Mg1 O3 Zn2 in R3, #146, 10 GPa / PBEsol / lowest q = 0 optical phonon frequency ν_opt (minus sign if imaginary): 97.22 1/cm / orientationally averaged electronic relative permittivity ε_r,∞: 4.013 / orientationally averaged refractive index in the long-wavelength limit: 2.003
Li6 Si1 Te1 in Pmmm, #47 / PET-MAD-S 1.6 (machine-learned potential) / lowest q = 0 optical phonon frequency ν_opt (minus sign if imaginary): -74.86 1/cm
Ge2 S3 Sn1 in P-3m1, #164 / PET-MAD-S 1.6 (machine-learned potential) / lowest q = 0 optical phonon frequency ν_opt (minus sign if imaginary): -120.3 1/cm
As2 B1 Ga1 in R3m, #160, (10-10) biaxial strain, ε = -1% / PBEsol / lowest q = 0 optical phonon frequency ν_opt (minus sign if imaginary): 75.10 1/cm
Al1 As3 Ga1 In1 in P3m1, #156 / PET-OMat-S (machine-learned potential) / lowest q = 0 optical phonon frequency ν_opt (minus sign if imaginary): 44.07 1/cm
alpha-Li3N / AM05 / lowest q = 0 optical phonon frequency ν_opt (minus sign if imaginary): -82.40 1/cm
N2 Sn1 Zn1 in P3m1, #156 / LDA / lowest q = 0 optical phonon frequency ν_opt (minus sign if imaginary): 96.46 1/cm
Al3 Ni4 Pt1 in Im-3m, #229 / PET-OMat-S (machine-learned potential) / lowest q = 0 optical phonon frequency ν_opt (minus sign if imaginary): -74.76 1/cm